{"formula": "amorphous SiO₂ surface bearing 4.1 OH groups per nm²", "case": "reaction O-[C3H9Si]* + SiH2(NEt2)2 → O-SiH2(NEt2)* + [C3H9Si]NEt2 (SiH2(NEt2)2 = bis(diethylamino)silane) at a full inhibitor layer of (dimethylamino)trimethylsilane (bound by SiMe3(NMe2) + H* → SiC3H9* + C2H7N; 2.8 per nm²), less one molecule per cell,, A = 1.45 nm², P = 10 Pa", "xc": "transition-state theory on rev-vdW-DF2//r2SCAN+rVV10", "remark": "not checked against measurements; from a constrained structure, not a true saddle; one patch of a glass that a learned potential made; the slab has a lower form; with estimated vibrations", "log10 of the site-normalized net reaction rate in s⁻¹ at 150 °C, with competing channels neglected": -22.8, "log10 of the site-normalized net reaction rate in s⁻¹ at 250 °C, with competing channels neglected": -19.2, "log10 of the site-normalized net reaction rate in s⁻¹ at 350 °C, with competing channels neglected": -16.7}